[PBEsol] B6P5N (Cm, #8): orientationally averaged effective hole mass (harmonic average) = 0.308 m_e
[PBE] diaspore (HAlO2) (Pnma): orientationally averaged effective hole mass (harmonic average) = 2.154 m_e
[rVV10] PbZnO2 (Pmma) (remark: doubtful): orientationally averaged effective hole mass (harmonic average) = 0.959 m_e
[GLLB-SC] NbS2Cl2 (C2/m, #12), -1.6% uniaxial deformation along [100]: orientationally averaged effective hole mass (harmonic average) = 2.251 m_e
[PBE] ZnSc2Se4 (I-42m, #121), with the lattice vectors of ZnIn2Se4: orientationally averaged effective hole mass (harmonic average) = 1.600 m_e
[PBE] HfSi2O6 (C222, #21), -1% uniaxial deformation along [010] (remark: doubtful): orientationally averaged effective hole mass (harmonic average) = 2.257 m_e
[r2SCAN] In3GaTe4 (I422): orientationally averaged effective hole mass (harmonic average) = 0.353 m_e
[r2SCAN] ordered Ba0.5Sr0.5HfO3 (P4/mmm, #123), under uniaxial strain of +2% in the [010] direction, other dimensions fixed: orientationally averaged effective hole mass (harmonic average) = 1.329 m_e, strain energy = 5.361 meV atom⁻¹, stress along the uniaxial loading direction (positive for tension) = 5.912 GPa
[PBE] tausonite (SrTiO3): orientationally averaged effective hole mass (harmonic average) = 1.191 m_e
[WC] Li2ZrWO6 (P4/m) (remark: doubtful): orientationally averaged effective hole mass (harmonic average) = 0.550 m_e
[PBEsol] Al7P6As (R3m, #160): orientationally averaged effective hole mass (harmonic average) = 0.396 m_e
[LAK] CaTiMoO6 (P312, #149) (remark: doubtful): orientationally averaged effective hole mass (harmonic average) = 2.066 m_e
[PBEsol] ordered In0.5Al0.5Sb (R3m, #160), +1.5% biaxial strain parallel to (0001), zero out-of-plane strain (remark: doubtful: the gap is so narrow that the bands may be inverted): orientationally averaged effective hole mass (harmonic average) = 0.049 m_e
[WC] ordered PbSe0.25Te0.75 (P3m1, #156): orientationally averaged effective hole mass (harmonic average) = 0.354 m_e
[r2SCAN] GaSc5N6 (Amm2): orientationally averaged effective hole mass (harmonic average) = 0.382 m_e
[LDA] HfSi5N8 (I-4, #82) (remark: doubtful): orientationally averaged effective hole mass (harmonic average) = 1.484 m_e
[r2SCAN+rVV10] ordered Sn0.5Si0.5O2 (I4_1md, #109), (001)-plane biaxial strain: +1.2%: orientationally averaged effective hole mass (harmonic average) = 1.468 m_e
[PBE] PbSrSn2O6 (P4/mmm, #123) (remark: doubtful): orientationally averaged effective hole mass (harmonic average) = 1.393 m_e
[PBE+D3(BJ)] Mg2Cd2ZnHgTe6 (C2, #5), (100)-plane biaxial strain: -1%: orientationally averaged effective hole mass (harmonic average) = 0.176 m_e
[PBE] Sc5AlN6 (P31m, #157), with the lattice vectors of Ga5AlN6: orientationally averaged effective hole mass (harmonic average) = 1.932 m_e
[r2SCAN+rVV10] ordered Mo0.5W0.5SSe (P-6m2, #187), (0001)-plane biaxial strain: +1.5%: orientationally averaged effective hole mass (harmonic average) = 0.657 m_e
[PBEsol] PbBrI, sheet: orientationally averaged effective hole mass (harmonic average) = 1.396 m_e, average in-plane Young's modulus Y2D = 14.12 N/m
[PBEsol] ScGaSb2 (P3m1, #156): orientationally averaged effective hole mass (harmonic average) = 0.144 m_e
[PBE] TiSi3O8 (Fmm2, #42): orientationally averaged effective hole mass (harmonic average) = 1.576 m_e
[r2SCAN] KBiPb2O6 (I-42m, #121) (remark: doubtful): orientationally averaged effective hole mass (harmonic average) = 2.541 m_e
[PBE] Na2KS3 (Amm2, #38): orientationally averaged effective hole mass (harmonic average) = 1.433 m_e
[r2SCAN] CsLaNb2O7 (P4/mmm, #123), -2% uniaxial deformation along [100]: orientationally averaged effective hole mass (harmonic average) = 1.488 m_e
[PBEsol] TaSb2PO10 (Amm2) (remark: doubtful): orientationally averaged effective hole mass (harmonic average) = 4.059 m_e
[PBE+D3(BJ)+U] RbZn2AsS (I-4m2): orientationally averaged effective hole mass (harmonic average) = 0.177 m_e
[GLLB-SC] layered LiCoO2, -1.5% biaxial strain parallel to (11-20), zero out-of-plane strain (remark: doubtful): orientationally averaged effective hole mass (harmonic average) = 4.015 m_e
[vdW-DF] NiAs-type BaO (P6_3/mmc, #194): orientationally averaged effective hole mass (harmonic average) = 0.819 m_e
[LDA] ordered Sc0.625Al0.375N (R-3m, #166), at p = 8 GPa (remark: doubtful: the gap is so narrow that the bands may be inverted): orientationally averaged effective hole mass (harmonic average) = 0.439 m_e